Computed values

r²SCAN+rVV10 run on PtNaCsS₂ in Cmc2₁ finished: ΔEf = -1.01 eV atom⁻¹